According to revPBE, trigonal InVCSn (space group P3m1) has a density of states within about 0.2 eV of the Fermi energy of 0.767 states/eV per atom, a mean Fermi velocity ⟨vF⟩ of 2.959 10⁵ m/s, a spin polarization around the Fermi energy of 23.30 % and a maximum spin magnetic moment on a single atom of 1.193 μB.

According to DFT (PBEsol), orthorhombic ZrMoSi2 (space group Pmm2) (lattice parameters set to TiMoSi2 values) has a density of states within about 0.2 eV of the Fermi energy of 0.399 states/eV per atom and a mean Fermi velocity ⟨vF⟩ of 6.074 10⁵ m/s.

According to DFT (PBEsol), monoclinic V4GeSn3 (space group P2/m) has a density of states within about 0.2 eV of the Fermi energy of 1.098 states/eV per atom.

According to BLYP, Sc2AlBi3 (space group P-6m2) has a density of states within about 0.2 eV of the Fermi energy of 0.380 states/eV per atom.

At the DFT (PBEsol) level, trigonal GeSi2C2Sn (space group P3m1) shows a density of states within about 0.2 eV of the Fermi energy of 0.144 states/eV per atom.

At the r2SCAN meta-GGA level, trigonal Hf3TiAl2C2 (space group P3m1) (-0.75% (10-10) biaxial strain) shows a density of states within about 0.2 eV of the Fermi energy of 0.300 states/eV per atom, an E_strain of 1.928 meV/atom and a ⟨σ∥⟩ (tension positive) of -2.600 GPa.

At the LAK level, rhombohedral Mo3TiN4 (space group R-3m) shows a density of states within about 0.2 eV of the Fermi energy of 0.512 states/eV per atom.

According to WC, cubic AsTe (space group Fm-3m) (+0.8% axial strain in the [111] direction) (remark: doubtful) has a density of states within about 0.2 eV of the Fermi energy of 0.576 states/eV per atom and a mean Fermi velocity ⟨vF⟩ of 14.33 10⁵ m/s.

At the rSCAN level, hexagonal Mg2MoN2I (space group P-6m2) shows a density of states within about 0.2 eV of the Fermi energy of 0.415 states/eV per atom.

According to DFT-LDA, Pt (space group Fm-3m) has a density of states within about 0.2 eV of the Fermi energy of 1.751 states/eV per atom, a mean Fermi velocity ⟨vF⟩ of 4.406 10⁵ m/s, a Hill-averaged shear modulus GH of 71.16 GPa, a VRH-averaged elastic modulus E of 198.2 GPa, an elastic constant C11 of 380.8 GPa and an elastic constant C12 of 270.6 GPa. As measured, Pt (Fm-3m) has a shear modulus of 61 GPa (fcc), a Young's modulus of 167 GPa (polycrystal, drawn), a C11 of 347 GPa (cubic, single crystal, 298 K) and a C12 of 250.7 GPa (single crystal, 300 K).

At the r2SCAN meta-GGA level, B2 ScAg (space group Pm-3m) shows a density of states within about 0.2 eV of the Fermi energy of 0.726 states/eV per atom, a mean Fermi velocity ⟨vF⟩ of 5.158 10⁵ m/s, a Hill-averaged shear modulus GH of 36.66 GPa, a VRH-averaged elastic modulus E of 96.68 GPa, an elastic constant C11 of 122.0 GPa and an elastic constant C12 of 72.21 GPa.

According to DFT-LDA, cubic Sc3AlN (space group Pm-3m) has a density of states within about 0.2 eV of the Fermi energy of 0.435 states/eV per atom, a Hill-averaged shear modulus GH of 96.14 GPa, a VRH-averaged elastic modulus E of 228.7 GPa, an elastic constant C11 of 259.5 GPa, an elastic constant C12 of 54.41 GPa and an elastic constant C44 of 92.11 GPa. In experiments on it, the Young's modulus is 249 GPa (cubic).

At the LAK level, orthorhombic AgAu2Sn (space group Pmm2) shows a density of states within about 0.2 eV of the Fermi energy of 0.253 states/eV per atom.

According to LDA+SOC, AcH2 (space group Fm-3m) has a density of states within about 0.2 eV of the Fermi energy of 0.301 states/eV per atom and a mean Fermi velocity ⟨vF⟩ of 5.649 10⁵ m/s.

According to DFT (PBEsol), hexagonal ZrMoN2 (space group P-6m2) (at p = 10 GPa) has a density of states within about 0.2 eV of the Fermi energy of 0.533 states/eV per atom and a mean Fermi velocity ⟨vF⟩ of 2.746 10⁵ m/s.

At the DFT (PBEsol) level, trigonal PtNiAl3 (space group P3m1) (+2% (0001) biaxial strain) shows a density of states within about 0.2 eV of the Fermi energy of 0.222 states/eV per atom.

According to DFT (PBEsol), tetragonal Ti4CN (space group I-4m2) (-1% (001) biaxial strain) has a density of states within about 0.2 eV of the Fermi energy of 0.503 states/eV per atom, an E_strain of 3.881 meV/atom and a ⟨σ∥⟩ (tension positive) of -4.911 GPa.

At the TPSS level, cubic CoCu2 (space group Fm-3m) shows a density of states within about 0.2 eV of the Fermi energy of 0.905 states/eV per atom, a mean Fermi velocity ⟨vF⟩ of 3.171 10⁵ m/s, a spin polarization around the Fermi energy of -64.74 % and a maximum spin magnetic moment on a single atom of 1.759 μB.

According to DFT (PBEsol), tetragonal ZrTaCN (space group P4/mmm) (-0.8% axial strain in the [001] direction) has a density of states within about 0.2 eV of the Fermi energy of 0.317 states/eV per atom, a mean Fermi velocity ⟨vF⟩ of 8.979 10⁵ m/s, an E_strain of 1.486 meV/atom and an applied uniaxial stress (σ > 0 for tension) of -4.646 GPa.

At the PBE+D2 level, rhombohedral GaBPSb (space group R3m) shows a density of states within about 0.2 eV of the Fermi energy of 0.319 states/eV per atom and a mean Fermi velocity ⟨vF⟩ of 10.14 10⁵ m/s.

At the DFT (PBEsol) level, rhombohedral SnGe3 (space group R3m) (ε = +2% along [0001], all other strain components zero) shows a density of states within about 0.2 eV of the Fermi energy of 0.076 states/eV per atom, an E_strain of 3.589 meV/atom and an applied uniaxial stress (σ > 0 for tension) of 2.307 GPa.

At the DFT (PBEsol) level, trigonal Zr4Mo2ON (space group P-3m1) shows a density of states within about 0.2 eV of the Fermi energy of 0.874 states/eV per atom.

At the rSCAN level, ScNbSi2 (space group Amm2) (on the lattice of ScNbGe2) shows a density of states within about 0.2 eV of the Fermi energy of 0.568 states/eV per atom and a mean Fermi velocity ⟨vF⟩ of 3.868 10⁵ m/s.

According to AM05, alpha-MoSi2 (+2% (110) biaxial strain) has a density of states within about 0.2 eV of the Fermi energy of 0.099 states/eV per atom.

At the r2SCAN meta-GGA level, hexagonal Mo2WN3 (space group P-6m2) (lattice parameters set to Mo2CrN3 values) shows a density of states within about 0.2 eV of the Fermi energy of 0.475 states/eV per atom.

According to PW91, trigonal HfTi2CN2 (space group P3m1) (lattice parameters set to HfZr2CN2 values) has a density of states within about 0.2 eV of the Fermi energy of 0.445 states/eV per atom.

At the DFT (PBEsol) level, Hf4AgCu (space group C2/m) (-3% uniaxial strain along [001]) shows a density of states within about 0.2 eV of the Fermi energy of 0.475 states/eV per atom, an E_strain of 7.148 meV/atom and an applied uniaxial stress (σ > 0 for tension) of -4.140 GPa.

According to WC, trigonal RuCoNi (space group P3m1) (+3% (0001) biaxial strain, out-of-plane dimension fixed) has a density of states within about 0.2 eV of the Fermi energy of 1.507 states/eV per atom, a mean Fermi velocity ⟨vF⟩ of 2.846 10⁵ m/s, a spin polarization around the Fermi energy of -18.55 % and a maximum spin magnetic moment on a single atom of 1.499 μB.

According to RPBE, tetragonal Cu3Ag3Sn2 (space group P4mm) (at p = 2.5 GPa) has a density of states within about 0.2 eV of the Fermi energy of 0.295 states/eV per atom.

At the rev-vdW-DF2 level, hexagonal WReS4 (space group P-6m2) shows a density of states within about 0.2 eV of the Fermi energy of 0.546 states/eV per atom, a spin polarization around the Fermi energy of 15.15 % and a maximum spin magnetic moment on a single atom of 0.397 μB.

According to DFT (PBE), a sheet of FeI2 (-1.2% biaxial strain in its plane) has a density of states within about 0.2 eV of the Fermi energy of 1.048 states/eV per atom, a spin polarization around the Fermi energy of -99.82 %, a maximum spin magnetic moment on a single atom of 3.441 μB, an E_strain of 1.711 meV/atom and a mean in-plane 2D stress (positive = tensile) of -0.524 N/m.

According to DFT (PBE), rhombohedral AsRuO3 (space group R3m) (+1.6% (0001) biaxial strain) has a density of states within about 0.2 eV of the Fermi energy of 0.610 states/eV per atom.